Calculated properties

tetragonal Ta4ZnB [P4/mcc, tetragonal], (210)-oriented surface | r2SCAN | E_surf 2.93 J m⁻²
Pt2Te3 [R-3m], (0001) surface | r2SCAN+D4 | E_surf 0.22 J m⁻²
monoclinic Ag2In2GeSe6 [Cc, monoclinic], (110)-oriented surface | r2SCAN+rVV10 | E_surf 0.37 J m⁻²
tetragonal CaLa2S2F4 [I4/mmm, tetragonal], (001)-oriented surface | r2SCAN | E_surf 0.53 J m⁻²